Formula	Space group	System	Method	Remark	Result
clean alpha-Al₂O₃ (0001)	-	band of the umbrella of CH3 bonded to Si (3 modes per cell) at the reacting site after the step SiMe3(NMe2) → SiMe3* + NMe2*, 1.4 nm² surface cell	GGA-PBEsol	not checked against measurements; the product may have lower forms; rough, from few k-points	infrared intensity per cell, sum of the two in-plane polarizations 170 km/mol
GaF₃(011̄2) with an extra GaF₃ formula unit	-	reaction Ga(hfac)* + F* + Hhfac(g) → Ga(hfac)2* + HF(g) at the added Ga atom (originally bonded to 6 F), 2.01 nm² supercell	r2SCAN+rVV10	not checked against measurements	energy of reaction for ligand uptake -0.76 eV
bare Cu(111)	-	reaction [C4H9S]* + TaCl5 → Cl* + [C4H9S]TaCl4 at a full inhibitor layer of butanethiol (bound by BuSH → C4H9S* + ½ H2; 6.1 per nm²), 1.48 nm² cell, gas at 10 Pa	transition-state theory on r2SCAN+rVV10	not checked against measurements; from a constrained structure, not a true saddle; the top may be a constrained point on the way into the layer; with estimated vibrations	Arrhenius activation energy referenced to the adsorbed state at 400 °C 4.42 eV; log₁₀ of the Arrhenius prefactor for the surface reaction starting from the adsorbed state, in s⁻¹, at 400 °C 12.8; log10 of the rate constant from the adsorbed state in s⁻¹ at 400 °C -20.3; log10 of the reaction probability per surface collision at 400 °C -34.2
wurtzite ZnO	#186	Cu at an interstitial site (Cuᵢ)	r2SCAN with HSE06 band edges	a lower state may be missing	E_ZPL (electron capture, initial charge +2) 2.04 eV; structural relaxation energy after a defect of charge +2 captures an electron 0.95 eV; emission bandwidth at 300 K for electron capture by a center of charge +2 0.58 eV
OH-terminated amorphous SiO₂ (4.1 OH nm⁻²)	-	reaction O-[C3H9Si]* + Hf(MeCp)2Me(OMe) → O-Hf(MeCp)2(OMe)* + [C3H9Si]Me (Hf(MeCp)2Me(OMe) = methoxo(methyl)bis(methylcyclopentadienyl)hafnium) at a full inhibitor layer of (dimethylamino)trimethylsilane (bound by SiMe3(NMe2) + H* → SiC3H9* + C2H7N; 2.8 per nm²), surface cell area 1.45 nm²	optB88-vdW//r2SCAN+rVV10	not checked against measurements; from a constrained structure, not a true saddle; one patch of a glass that a learned potential made; the slab has a lower form	saddle-point energy relative to the isolated reactants 2.84 eV; energy barrier with respect to the adsorbed state 3.81 eV
Pca2₁ HfO₂ with 9.38% Ba on cation sites, compensated by vacancies on 4.69% of O sites	-	fully relaxed, single Hf₂₉Ba₃O₆₁ SQS	GGA-PBEsol	a more distorted form of the stress-free polar phase is lower	one third of the trace of the static dielectric tensor at fixed strain 23.7; static dielectric tensor component ε_11 at fixed strain, with 1 along the long axis a 21.7; constant-strain static dielectric constant, b-axis component 24.7; static relative permittivity ε_r along the polar c-axis at constant strain 24.5
peroxide center from intrinsic hole trapping (q = +2) in amorphous indium-gallium-zinc oxide with a metal atom ratio of 2:1:2	-	on atoms within a few Å of an O site at the top of the valence band, originally bonded to Zn at 1.97 Å, Zn at 2.01 Å, In at 2.12 Å, In at 2.15 Å, Fermi level at the conduction band minimum, against the perfect film	HSE	a learned potential made the glass; not checked against measurements, and a related check on crystals missed; one site in one model	formation energy at charge +2 3.65 eV
second transition state in the aqueous cleavage of the Al-O bond of Al(OH)2(H2O)-OAl(OH)2(H2O) (a cluster model of Al2O3) by HO2⁻ (keeping its O-O bond)	-	3 further explicit waters, etchant at 1 mol/L, a path on which the metal first binds the new group; at this point: 2 H transfers	ωB97M-V/SMD//B3LYP-D4	-	Al–O(leaving group) Wiberg bond index 0.62; IAO charge on the central Al atom 1.51 e; net atomic charge of the leaving O from IAO population analysis -1.11 e
Na atom inserted into amorphous SiOCN containing 11% H	-	charge state +1, averaged over cells	PBEsol on r2SCAN geometries	not checked against measurements; the glass is a bond-switching model	migration barrier over 10 Å from the lowest-energy site 0.84 eV
OH-terminated amorphous Ta₂O₅ (4.7 OH nm⁻²)	-	reaction O-[C5H13O2Si]* + MoO2Cl2 → O-MoO2Cl* + [C5H13O2Si]Cl at a full inhibitor layer of trimethoxy(propyl)silane (bound by Si(nPr)(OMe)3 + H* → SiC5H13O2* + CH4O; 1.6 per nm²), less one molecule per cell,, A = 1.27 nm², P = 10 Pa	transition-state theory on optB88-vdW//r2SCAN+rVV10	not checked against measurements; an unconfirmed saddle; one patch of a glass that a learned potential made; the separated products may be too high; the slab has a lower form; with estimated vibrations	log10 of the net turnover frequency in s⁻¹ at 250 °C, neglecting competing reactions -9.1; log10 of the net turnover frequency in s⁻¹ at 400 °C, neglecting competing reactions -7.2; log10 of the net turnover frequency in s⁻¹ at 550 °C, neglecting competing reactions -6.0
wurtzite GaN co-doped with Mg (12.5% of cation sites) and Zr (12.5% of cation sites)	-	fully relaxed, single Ga₃₆Mg₆Zr₆N₄₈ SQS	LDA	not checked against measurements	a-axis lattice parameter 3.237 Å; lattice parameter c 5.153 Å
P21/c monoclinic phase of Hf₀.₅Zr₀.₅O₂ with Mg dopants at 3.12% of cation sites and charge-neutralizing O vacancies at 1.56% of sites	-	fully relaxed, single Zr₁₆Hf₁₅MgO₆₃ SQS	HSE	not checked against measurements	calculated E_g (counting any defect levels) 5.45 eV
(1̄11) face of bare monoclinic HfO₂	-	ordered monolayer of the thiol C12H26S (R-SH → RS* + H*, R = dodecyl, H* on a surface anion), areal density 2.29 nm⁻², 1-molecule supercell	optB88-vdW on rev-vdW-DF2 geometries	this kind of calculation missed its lab check; such changes were mostly too negative	surface-dipole contribution to the work function change on coating (vacuum-level step, no band bending) -0.83 eV
Ni(NO)* on the Ni-terminated δ-Ni₂Si(100) surface (axes b < a < c)	-	-	rev-vdW-DF2	-	minimum adsorbate–surface Ni–Si distance 2.37 Å; nearest-neighbor distance from adsorbate Ni to surface Ni 2.45 Å; r(Ni–N) within the adsorbate 1.66 Å; r(N–O) within the adsorbate 1.16 Å
reaction iPr-amd* + O* → CH3CH(CH2)NC(CH3)NCH(CH3)CH3* + OH* on Co(0001)	-	iPr-amd: N,N'-diisopropylacetamidinate	rev-vdW-DF2	-	transition-state C–H bond length for the bond being broken 1.51 Å; forming H-O bond distance at the TS 1.19 Å; modulus of the imaginary harmonic frequency of the transition structure on a rigid slab 1386 cm⁻¹; net Bader charge of the adsorbate at the transition state -1.58 e; ZPE difference between transition state and initial state -0.21 eV
AlN(10-10), with one OH on each top Al and one H on each top N, after replacing 4.3 OH per nm² by F	-	removal of one surface atom as AlF3(g), 0.93 nm² supercell	r2SCAN+rVV10	not checked against measurements; an upper bound; the starting surface has a lower form	energy cost of removal at the easiest site found, with any ligands abstracted from the surface 7.42 eV
bulk Ge (Fd-3m) containing In_Ge defects at a site fraction of 1.56% (6.8×10²⁰ cm⁻³)	-	periodic neutral impurities, r2SCAN lattice of the undoped host, spin-orbit coupling neglected, conduction band minimum taken at the L point	LAK on r2SCAN geometries	not checked against measurements	conduction band edge shift ΔE_c on doping (lowest split level) 0.027 eV; Bloch spectral weight of the lowest-lying level of the split CB edge 83 %; shift of the second-lowest split CBM level upon doping 0.245 eV; spectral weight of the second-lowest sublevel of the split CBM 12 %
gas-phase dissociation CF3C≡CH → CF3CC + H	-	parent molecule: 3,3,3-trifluoropropyne	r2SCAN-D4//ωB97X-D3(BJ)	not checked against measurements	bond dissociation energy at 0 K 5.61 eV
ferroelectric NbLiO₃	-	Sb substituting for Nb (Sb_{Nb})	r2SCAN with HSE06 band edges + a polaron self-interaction correction	the host's gap is unsure; the carriers probably lie mostly on the host's atoms	trap level E_t − E_v (+1/0) 1.00 eV; trap depth E_c − E_t (+1/0) 4.03 eV
layered hexagonal (held flat) GaN with Er on 4.17% of the cation sites	-	stress-free, one quasi-random Ga46Er2N48 cell	LDA	not checked against measurements	a-axis lattice parameter 3.308 Å; lattice parameter c 4.663 Å
intermediate in the aqueous cleavage of the Si-Si bond of Si(SiH3)(OH)F-SiH3 (a cluster model of silicon) by water	-	3 further explicit waters, in pure water, associative path; at this point: adduct	B3LYP-D4/C-PCM	-	silicon–silicon separation along the bond to the leaving group 2.356 Å
gaseous cyclo[C(CH(CH3)2)CH2CH2C(CH3)CHCH]	-	-	PBE0-D3(BJ)	-	shortest carbon-hydrogen distance 1.080 Å; maximum C-H bond length 1.10 Å; nearest-neighbor C-C distance 1.340 Å; longest bonded C-C distance 1.53 Å
hydrolytic Si–O cleavage facilitated by aqueous ethylenediamine in a Si(OH)₂F-OSi(OH)₃ cluster representing SiO₂	-	associative attack at 1 molar etchant, with 3 more water molecules included explicitly	PBE0-D3(BJ)/SMD//B3LYP-D4	this method missed its lab check	activation free energy at 25 °C (largest rise from the reactants or any earlier minimum) 53.5 kJ/mol; log10 of the per-bond transition state theory rate in s⁻¹ at 25 °C in 1 M etchant 3.4
gas-phase EI fragmentation CFBr₂ + e⁻ → [CBr₂]⁺ + F + 2e⁻	-	-	ωB97M-V//ωB97X-D3(BJ)	not checked against measurements	thermochemical threshold E_th(0 K) 13.05 eV
gaseous Al(C5Me5)Me2⁻	-	doublet, rearranged, anion of: dimethyl(pentamethylcyclopentadienyl)aluminium	ωB97X-D3(BJ)	the ion is at best metastable	ZPVE 7.960 eV
surface reaction Al(C₂H₅)F₂_ads → AlF₂_ads + C₂H₅_ads at the Al/Rh-terminated (110) surface of RhAl	-	-	r2SCAN+rVV10//rev-vdW-DF2	the same calculation in rev-vdW-DF2 missed its lab check	activation energy from the adsorbed reactant 0.62 eV; transition-state energy referenced to the vapor-phase reactant -1.58 eV
pristine tungsten (110) substrate	-	Al atom (in C2H6Al; bonded to 2 C, and to 4 W of the surface) of the adsorbed product of the step AlMe3 → AlMe2* + Me*, coverage = 0.88/nm2	r2SCAN ΔSCF on r2SCAN+rVV10 geometries	not checked against measurements; the product may have lower forms	core-level Al 2p3/2 binding-energy shift (relative to Al bonded to 3 C in gaseous AlMe3, after adding the adsorbate-free surface's work function) -2.26 eV; initial-state part of the Al 2p3/2 shift (relative to Al bonded to 3 C in gaseous AlMe3, after adding the adsorbate-free surface's work function) 1.17 eV; final-state (screening) part of the Al 2p3/2 shift (relative to Al bonded to 3 C in gaseous AlMe3, after adding the adsorbate-free surface's work function) -3.43 eV
Heusler Pd₂LiGe	-	cell and coordinates from the r²SCAN meta-GGA	LAK	the lattice has imaginary phonons at 295 K in one or more functionals	average Fermi velocity 8.64 ×10⁵ m/s
loss of one H atom from adsorbed BH₃ to the Mo(110) surface, leaving BH₂* and H*, at a chlorine precoverage of 8.9 atoms per nm²	-	supercell area of 1.12 nm²	harmonic transition-state theory on optB88-vdW//rev-vdW-DF2	the same calculation in rev-vdW-DF2 missed its lab check on clean surfaces' barriers; any barrier to entering the layer is left out	common logarithm of the reaction probability per surface collision from the gas phase at 300 °C, layer blocking not included 0.0
gas-phase oxygen atom transfer reaction MoO₃ + CO → MoO₂ + CO₂	-	-	ωB97X-D3(BJ)	-	d(Mo-O) for the reacting bond of reactant 1 1.69 Å; Mayer bond order of the first reactant's reacting molybdenum–oxygen bond 1.84; Mo partial charge in the first reactant (Hirshfeld scheme) 1.13 e
Cl at the coincidence interface of Cu(111) with N-terminated WC-type TaN(0001)	-	substituting for Cu 2.9 Å from the interface plane, one solute atom per 0.66 nm², matched at 4:3 surface cells, rotated by 30°, TaN strained by -0.6% and -0.6%	r²SCAN	not checked against measurements; an idealized interface, with no sites tried inside the TaN	energy change on moving the solute from a substitutional site in bulk Cu to the segregation site 0.15 eV
M-phase (P21/c) Hf₀.₅Zr₀.₅O₂ (1̄01) film with 8 layers of metal ions and vacuum on both sides	-	Hf and Zr planes interleaved one by one, top and bottom faces each gaining 1 O as peroxide per 35 Å² cell	r2SCAN+rVV10	not checked against measurements	cation layer 7–8 spacing (numbering from the higher-E_vac side) 1.893 Å